With rev-vdW-DF2//r²SCAN+rVV10, we obtain for a full inhibitor layer of butanethiol (bound by BuSH + OH* → C4H9S* + H2O) on a-InGaZnO<sub>4</sub> slab with 6.9 surface OH per nm² (1.16 nm² slab cell, inhibitor loading 5.2 molecules/nm²) (remark: r2SCAN+rVV10 missed its lab check on layers' densities and losses; one patch of a glass that a learned potential made; the slab has a lower form) an average reaction energy per molecule of -0.48 eV and a re-adsorption reaction energy of the least strongly bound molecule of -0.12 eV.